[DFT-r2SCAN] Cu at the Σ11 STGB (boundary plane (113), tilt axis [1-10]) in fcc Ir, 1.17 solute atoms per nm² (remark: this method missed its lab check): segregation energy at the most stable site, relative to the most stable site in bulk Ir (negative = bound) = -0.23 eV